Simulation summary

Formula & Space group & Method & Formation energy per atom [eV per atom] \\
\hline
cubic perovskite AgNiF3 & - & r2SCAN+U & -1.84 \\
rhombohedral SrAm2(PO4)2 & R-3m, rhombohedral & r2SCAN & -2.99 \\
orthorhombic ScWFe & Imma, orthorhombic & r2SCAN & 0.05 \\
monoclinic tin(II) metaphosphate & P2_1/c, monoclinic & r2SCAN+rVV10 & -2.15 \\